{"compound": "Ba4MgSi2N6(010) surface", "space_group": "Fddd", "system": "outermost layer N, subsurface Ba4MgSi2N4", "method": "r²SCAN", "Δz of surface N (positive away from the slab center) [Å]": -0.28}
{"compound": "SrMn2As2(101) surface", "space_group": "I4/mmm", "system": "outermost layer As, subsurface Mn", "method": "r²SCAN", "Δz of surface As (positive away from the slab center) [Å]": -0.03}
{"compound": "Au2TiTe3(100) surface", "space_group": "C2/m", "system": "outermost layer Au, subsurface Te", "method": "r²SCAN+rVV10", "Δz of surface Au (positive away from the slab center) [Å]": -0.49}
{"compound": "HfRu3Ga2(0001) surface", "space_group": "P-3m1", "system": "outermost layer a half layer of Ru, subsurface Ga", "method": "r²SCAN", "Δz of surface Ru (positive away from the slab center) [Å]": -0.24}
{"compound": "Sr3MoO6(010) surface", "space_group": "P2_1/c", "system": "outermost layer O, subsurface O and SrO", "method": "r²SCAN", "Δz of surface O (positive away from the slab center) [Å]": -0.46}
{"compound": "CaCr(PO4)2(001) surface", "space_group": "C2/m", "system": "outermost layer a half layer of Ca, subsurface O", "method": "r²SCAN", "Δz of surface Ca (positive away from the slab center) [Å]": -0.38}
{"compound": "huntite-type samarium ferroborate(01-12) surface", "system": "outermost layer a half layer of O, subsurface FeB, a half layer of O and O", "method": "r²SCAN+U", "Δz of surface O (positive away from the slab center) [Å]": -0.30}
{"compound": "EuAgP(10-10) surface", "space_group": "P6_3/mmc", "system": "outermost layer a half layer of Eu, subsurface AgP", "method": "r²SCAN", "Δz of surface Eu (positive away from the slab center) [Å]": -0.35}
{"compound": "Na3GaB4O9", "space_group": "P21/m", "system": "(120) surface, ending in O over O, Na and B", "method": "r²SCAN", "Δz of surface O (positive away from the slab center) [Å]": -0.77}
{"compound": "chiolite (Na5Al3F14)", "system": "(001) face, outermost layer a half layer of Na, subsurface F", "method": "r²SCAN", "Δz of surface Na (positive away from the slab center) [Å]": -0.43}
{"compound": "La2IrGa10(101) surface", "space_group": "I4/mmm", "system": "outermost layer Ga, subsurface Ga, Ga, Ga and La", "method": "r²SCAN", "Δz of surface Ga (positive away from the slab center) [Å]": -0.14}
{"compound": "FeNi5", "space_group": "Cmmm", "system": "(010) surface, ending in 2 Ni over FeNi", "method": "r²SCAN", "Δz of surface Ni (positive away from the slab center) [Å]": -0.06}
{"compound": "RhCu2(10-10) surface", "space_group": "P-3m1", "system": "outermost layer Cu, subsurface Rh", "method": "r²SCAN", "Δz of surface Cu (positive away from the slab center) [Å]": -0.27}
{"compound": "Sr2SnVO6", "space_group": "P21/c", "system": "(010) surface, ending in O over O and Sr2SnVO2", "method": "r²SCAN+U", "Δz of surface O (positive away from the slab center) [Å]": -0.23}
{"compound": "thortveitite (scandium disilicate)", "system": "(010) face, outermost layer Sc, subsurface 2 O", "method": "r²SCAN", "Δz of surface Sc (positive away from the slab center) [Å]": -0.26}
{"compound": "La3ZrSb5", "space_group": "P63/mcm", "system": "(10-10) surface, ending in La over Sb", "method": "r²SCAN+rVV10", "Δz of surface La (positive away from the slab center) [Å]": -0.25}
{"compound": "cesium hexaiodostannate double perovskite(331) surface", "system": "outermost layer 2 I (out of CsI3), subsurface CsI (out of CsI3) and Sn", "method": "r²SCAN+rVV10", "Δz of surface I (positive away from the slab center) [Å]": -0.03}
{"compound": "Ag3TaTe4", "space_group": "P-43m", "system": "(100) surface, ending in half a plane of Ag over 2 Te", "method": "r²SCAN+rVV10", "Δz of surface Ag (positive away from the slab center) [Å]": -0.29}
{"compound": "Cr3Ga(111) surface", "space_group": "Pm-3n", "system": "outermost layer a half layer of Cr, subsurface Ga", "method": "r²SCAN", "Δz of surface Cr (positive away from the slab center) [Å]": -0.14}
{"compound": "CsBiGeS4(100) surface", "space_group": "P2_1/c", "system": "outermost layer BiS2, subsurface S", "method": "r²SCAN+rVV10", "Δz of surface Bi (positive away from the slab center) [Å]": -0.33}
{"compound": "Ba2TmCu3O6(102) surface", "space_group": "P4/mmm", "system": "outermost layer a half layer of Tm, subsurface O", "method": "r²SCAN", "Δz of surface Tm (positive away from the slab center) [Å]": -0.28}
{"compound": "MgCu4Sn-type LaMgNi4(100) surface", "system": "outermost layer a half layer of Mg, subsurface 2 Ni", "method": "r²SCAN", "Δz of surface Mg (positive away from the slab center) [Å]": -0.23}
{"compound": "BaBi2O5(100) surface", "space_group": "Cmcm", "system": "outermost layer BaBi2O5, subsurface BaBi2O5", "method": "r²SCAN", "Δz of surface Ba (positive away from the slab center) [Å]": -0.13, "Δz of surface Bi (positive away from the slab center) [Å]": -0.09, "Δz of surface O (positive away from the slab center) [Å]": -0.06}
{"compound": "Si7C", "space_group": "P-43m", "system": "(110) surface, ending in half a plane of Si over Si", "method": "r²SCAN", "Δz of surface Si (positive away from the slab center) [Å]": -0.29}
{"compound": "CuGa3P2Se2(001) surface", "space_group": "P-4m2", "system": "outermost layer a half layer of Cu, subsurface Se", "method": "r²SCAN", "Δz of surface Cu (positive away from the slab center) [Å]": -1.13}
{"compound": "Ta2RhS6(40-1) surface", "space_group": "C2/m", "system": "outermost layer S, subsurface S, Ta, S and Rh", "method": "r²SCAN+rVV10", "Δz of surface S (positive away from the slab center) [Å]": -0.71}
{"compound": "Ti6O(0001) surface", "space_group": "P-31c", "system": "outermost layer a half layer of O, subsurface 3 Ti", "method": "r²SCAN", "Δz of surface O (positive away from the slab center) [Å]": -0.26}
{"compound": "LiGaCl4 (lithium tetrachlorogallate)", "space_group": "P2_1/c", "system": "(001) face, outermost layer 2 Cl, subsurface Li", "method": "r²SCAN", "Δz of surface Cl (positive away from the slab center) [Å]": 0.04}
{"compound": "fcc strontium(111) surface", "system": "outermost layer Sr, subsurface Sr", "method": "r²SCAN", "Δz of surface Sr (positive away from the slab center) [Å]": -0.05}
{"compound": "CaMo2O4(100) surface", "space_group": "Fd-3m", "system": "outermost layer a half layer of Mo, subsurface 2 O", "method": "r²SCAN+U", "Δz of surface Mo (positive away from the slab center) [Å]": -0.45}
{"compound": "LaZnPO(100) surface", "space_group": "P4/nmm", "system": "outermost layer LaZnPO, subsurface LaZnPO", "method": "r²SCAN", "Δz of surface La (positive away from the slab center) [Å]": -0.15, "Δz of surface Zn (positive away from the slab center) [Å]": -0.31, "Δz of surface P (positive away from the slab center) [Å]": -0.03, "Δz of surface O (positive away from the slab center) [Å]": 0.05}
{"compound": "RuNbO4(110) surface", "space_group": "I4_1md", "system": "outermost layer 2 O, subsurface RuNb", "method": "r²SCAN", "Δz of surface O (positive away from the slab center) [Å]": 0.06}